Simulation summary

## Ge(100)-(2×1):H with H–Ge–Ge–H dimers, surface Ge atom (bonded to H and 2 Ge, and to N of the adsorbate; level with the adsorbate-free surface's top heavy atom) beside reacted NF3 (split into F2N (on Ge) and F (on Ge)), at a coverage of 0.78/nm²
r2SCAN ΔSCF on r2SCAN+rVV10 geometries results
remark: a 3p hole stands in for the 3d one; other products may be lower
core-level Ge 3d5/2 binding energy (from the vacuum level of the adsorbate-free surface, calibrated to one measured line): 34.15 eV
core-level Ge 3d5/2 binding-energy shift (relative to the substrate's own line): 0.49 eV
initial-state part of the Ge 3d5/2 shift (relative to the substrate's own line): 0.14 eV
final-state (screening) part of the Ge 3d5/2 shift (relative to the substrate's own line): 0.35 eV